DFT results

- germanium dioxide in No. 12: MACE-MPA-0 (machine-learned potential) E$_{form}$ -1.76 eV per atom [experiment: GeO2 (phase not stated): formation enthalpy = -537.5 kJ/mol (298 K)]
- YCo$_2$Al$_2$ in No. 139: PBEsol volume per atom 15.6 Å3/atom
- CoAg in No. 166, at 6 GPa: LDA DOS within ~0.2 eV of E$_F$ 1.200 states/eV per atom, mean Fermi velocity ⟨v$_F$⟩ 3.094 10⁵ m/s, spin polarisation near the Fermi level -74.36 %, maximum local spin moment 1.651 μ_B, magnetocrystalline anisotropy K per atom (K > 0 for an easy axis) -0.100 meV/atom, MAE density (easy axis if positive) -1.206 MJ/m³
- magnesium boron nitride in No. 123, +0.5% uniaxial strain along [001]: GW (G₀W₀@HSE06) theoretical band gap 2.08 eV